First-principles data

C-type yttrium oxide, Si_Y–Zr_Y center, charge +1, spin 1/2, on the Y site with 6 O at a mean 2.28 Å and the Y site with 6 O at a mean 2.28 Å, about C1 symmetry | DD-PBE0 on HSE06 geometries (remark: this charge is never the stable one) | net spin on all the O atoms: 0.34 electrons | net spin on all the Si atoms: 0.01 electrons | net spin on all the Y atoms: 0.20 electrons | net spin on all the Zr atoms: 0.45 electrons
tetragonal strontium titanate (I4/mcm), point defect Tc_Ti, charge 0, spin 3/2, about C1 symmetry | DD-PBE0 on HSE06 geometries (remark: some of the distortion may be the host's own) | net spin on all the O atoms: 0.67 electrons | net spin on all the Sr atoms: 0.01 electrons | net spin on all the Tc atoms: 2.15 electrons | net spin on all the Ti atoms: 0.17 electrons